Calculated properties

interstitial H near the interface of SiO2 on the polar faces of Al0.25Ga0.75N (1.0 Å into the amorphous SiO2 from interface 1, the metal face, (0001), of Al0.25Ga0.75N against SiO2, bonded to 1 O at charge +1, bonded to 1 Ga at charge -1) was studied in r2SCAN (remark: one site in one model; shallow levels aren't counted), where its stable charge state at the VBM of Al0.25Ga0.75N equals 1 e and its favored charge state under n-type-limit conditions, EF = EC of Al0.25Ga0.75N equals -1 e.